Calculated properties

bare Ru(0001) vs. a-Ta2O5 (4.7 OH/nm²), initial uptake of bis(ethylcyclopentadienyl)ruthenium after the inhibitor butylphosphonic acid (100 Pa; a layer with a one-molecule gap in each cell wherever it stays), precursor at 10 Pa by transition-state theory on r²SCAN+rVV10 (no better than guessing on published processes) (remark: this method missed its lab check on sticking probabilities; first steps on ideal surfaces, not a film's selectivity; one patch of a glass that a learned potential made; the slab has a lower form; this approach missed its lab check on selectivity; uptake on Ru(0001) is rough; uptake on Ta2O5 is rough) -> decadic logarithm of the uptake rate ratio r(Ru(0001))/r(Ta2O5) at 150 °C 1.8, decadic logarithm of the uptake rate ratio r(Ru(0001))/r(Ta2O5) at 250 °C 0.2